Computed values

1. reaction Si₂H₆(a) → SiH₃SiH₂(a) + H(a) on IrSi(011), Si termination, b < a < c axis convention: rev-vdW-DF2 (remark: not checked against measurements; an adsorbate has partly split) reaction energy E_rxn, non-interacting separate adsorbates -2.05 eV
2. Al₃Zr in I4/mmm, D0_23 structure, 0.2 at.% excess Al: RPBE + transition-state theory with r²SCAN vibrations (remark: the same calculation in r2SCAN missed its lab check on diffusion in compounds; a lower path may exist) Ea(Df.u., ⊥ c, 300 °C) for net transport of whole formula units, non-tracer 3.27 eV, log10 of the mass-transport (not tracer) diffusion coefficient of whole formula units in cm²/s at 100 °C in the basal plane -45.8, log10 of the mass-transport (not tracer) diffusion coefficient of whole formula units in cm²/s at 300 °C in the basal plane -30.7, log10 of the mass-transport (not tracer) diffusion coefficient of whole formula units in cm²/s at 400 °C in the basal plane -26.4
3. Ba2Mg17 in R-3m, r2SCAN structure: PBEsol + Boltzmann transport with a constant mean free path (remark: the same calculation in r2SCAN missed its lab check) single-band carrier concentration at 295 K from the absolute value of the mean RH 1.43 ×10²² cm⁻³, μH(295 K) per nm of mean free path 2.03 cm²/Vs
4. amorphous InGaZnO_x (In/Ga/Zn molar ratio 3/1/2), Ga atom (bonded to 5 O; 3.18 Å from the defect) at an O vacancy holding one H (charge +1; as H on metal; the missing O was bonded to 2 In and 1 Ga; nearest metals In at 2.0 Å, In at 2.4 Å, Ga at 2.4 Å, Ga at 3.2 Å and Zn at 3.5 Å): r2SCAN meta-GGA (remark: such values missed their lab check; a learned potential made the glass) nuclear quadrupole coupling constant C_Q of ⁷¹Ga -18.6 MHz, ηQ 0.74
5. missing oxygen atom in amorphous In-Ga-Zn oxide with In, Ga and Zn in the atomic ratio 5:1:6, S3 (162-atom structural model): HISS + transition-state theory with r²SCAN prefactors (remark: a learned potential made the glass; not checked against measurements; the highest saddle's energy is only estimated; corrected for the glass's own relaxation) log₁₀(D / cm² s⁻¹) in charge state +2 at 100 °C -22.2, log₁₀(D / cm² s⁻¹) in charge state +2 at 200 °C -18.0, log₁₀(D / cm² s⁻¹) in charge state +2 at 300 °C -15.3, log₁₀(D / cm² s⁻¹) in charge state +2 at 400 °C -13.4
6. reaction Ru(cymene)(chd)* + O* → Ru(cyclo[C(CH(CH2)(CH3))CHCHC(CH3)CHCH])(chd)* + OH* on Ru(10-15), chd: 1,3-cyclohexadiene, cymene: p-cymene: rev-vdW-DF2 (remark: close to its periodic image, so may depend on the cell's size; the barrier may be far too high, as the path may not begin at the reactant's lowest pose) carbon-hydrogen distance in the activated complex (bond being broken) 1.39 angstrom, dTS(H-O), forming bond 1.24 angstrom, magnitude of the imaginary frequency at the transition state in the rigid-slab approximation 1491 cm^-1, total net Bader charge of the adsorbed species in the TS geometry -1.35 e, ΔZPE‡ (forward) -0.21 eV
7. barium-doped ZrO₂ in the polar Pca2_1 phase, Ba on 3.12% of cation sites with compensating V_O on 1.56% of O sites, (001) film, +2% biaxial strain, Zr₃₁BaO₆₃ SQS cell, homogeneous polarization switching via Pbcm with O crossing the cation planes: DFT-LDA (remark: the same calculation in r2SCAN+rVV10 missed its lab check; real films switch at far lower fields) intrinsic Ec from the steepest slope of the path (forward) 14.2 MV/cm, backward intrinsic coercive field (maximum-slope estimate from the switching path) 14.1 MV/cm
8. single Xe atom on free-standing nanoporous graphene (one hexagon of six C atoms removed, 6 pore-edge atoms substituted by O), permeation TS: r²SCAN+rVV10 (remark: within the noise) imaginary frequency along the reaction coordinate with the sheet fixed 68 cm^-1
9. hydroxylated α-Al2O3(0001), with 15.3 bridging OH per nm², band of the bend of OH bonded to two Al and Hf (the lower in wavenumber of 2 such; 2 modes per cell) at the reacting site before the step O-H* + O-HfCl3* → (O)2HfCl2* + HCl (earlier: HfCl4 binds at O-H and loses Cl as HCl), 1.4 nm² cell: rev-vdW-DF2 (remark: such values missed their lab check in r2SCAN+rVV10) intensity-weighted harmonic frequency ΣI_iω_i/ΣI_i 846 cm^-1
10. InSb in F4̄3m, APB on (110), after in-plane rigid-body translation from the ideal structure, 3% compressive strain normal to the plane, including work against the constant stress, fault spacing 30 Å: TASK on r²SCAN geometries (remark: not checked against measurements) calculated decrease in band gap 0.219 eV, valence band edge shift with respect to the perfect crystal 0.215 eV, CBM shift relative to the perfect crystal -0.004 eV
11. amorphous InGaZnO4 of low density (5.24 g/cm³), O atom (bonded to 2 Ga and 1 Zn; 2.98 Å from the defect) at an O vacancy (charge +2; the missing O was bonded to 1 In and 2 Ga; nearest metals Ga at 1.9 Å, Ga at 2.0 Å, In at 2.6 Å, In at 3.0 Å and Zn at 3.5 Å): LAK on r²SCAN geometries (remark: such values missed their lab check; a learned potential made the glass) C_Q(¹⁷O) 6.60 MHz
12. one Co atom on free-standing pristine monolayer WSe₂ in the 1H phase, under 4% biaxial tension, as adsorbed, periodic sheet model with 81 atoms: r²SCAN+rVV10 ε_HOMO relative to E_vac on the atom's side -4.56 eV, absolute LUMO level on the vacuum scale, atom side -4.15 eV
13. Hf₃Cu₄Si₂ in P6̄2m, r2SCAN-relaxed structure: r2SCAN meta-GGA average Fermi velocity 3.40 ×10⁵ m/s
14. isolated neutral Ar–Cr atom pair, head-on impact, CM-frame energies, lowest electronic state obtained: scalar-relativistic LDA (remark: not checked against measurements) distance of closest approach r0 at E = 1 eV 2.048 angstrom, distance of closest approach r0 at E = 3 eV 1.786 angstrom, distance of closest approach r0 at E = 10 eV 1.489 angstrom, distance of closest approach r0 at E = 30 eV 1.220 angstrom, distance of closest approach r0 at E = 100 eV 0.922 angstrom, distance of closest approach r0 at E = 300 eV 0.702 angstrom
15. free-standing α-Ga₂O₃(0001) slab (corundum, R3̄c) with 5 cation layers, indexed with a = 5.0 Å, b = 5.0 Å, c = 13.4 Å, no adsorbates: r²SCAN+rVV10 (remark: not checked against measurements) layer-resolved ECoN averaged over both slab faces, cation layer 1 from the surface 4.3, layer-resolved ECoN averaged over both slab faces, cation layer 2 from the surface 5.9, layer-resolved ECoN averaged over both slab faces, cation layer 3 from the surface 5.6
16. β-ZrF₄ (100) surface, ligand transfer F* + Al(CH3)3 → CH3* + AlF(CH3)2, which hands CH3 to a top Zr atom (originally bonded to 6 F), 1.54 nm² slab cell: r²SCAN+rVV10 r(C-Zr) at the TS, bond formed 2.26 angstrom, r(Al-F) at the TS, bond formed 1.76 angstrom, Al-C separation at the saddle point (bond broken in the reaction) 2.70 angstrom, F-Zr separation at the saddle point (bond broken in the reaction) 2.16 angstrom, lower bound on the imaginary frequency of the first-order saddle point 73 cm^-1